{"formula": "trigonal In2Ag4Cl5Br", "sg": "P3m1", "case": "+1% biaxial strain in the (10-10) plane", "xc": "DFT-PBE", "orientationally averaged effective hole mass (harmonic average) [m_e]": 1.110, "ΔE vs. the undeformed cell [meV per atom]": 0.298, "average of the two in-plane principal stresses (tension taken as positive) [GPa]": 0.181}
{"formula": "tetragonal Nb2Cr2CN", "sg": "P4mm", "case": "-4.5% uniaxial strain along [100], other dimensions held", "xc": "DFT (r2SCAN)", "average nearest-neighbour interatomic distance [Å]": 2.062, "smallest first-neighbour distance of carbon [Å]": 2.052, "largest C–ligand distance in the first coordination shell [Å]": 2.278}
{"formula": "epsilon-FeSi-type NiSi", "xc": "DFT-PBEsol", "N(E) within ~0.2 eV of EF [states/eV per atom]": 0.331}
{"formula": "monoclinic PtNi3Ge2Si2", "sg": "Pm", "xc": "DFT-PBEsol", "lattice parameter a [Å]": 5.313, "cell length b [Å]": 3.456, "lattice constant c [Å]": 5.782, "density ρ [g/cm³]": 8.956, "average nearest-neighbour interatomic distance [Å]": 2.322, "angle β between the conventional lattice vectors a and c [degrees]": 90.17}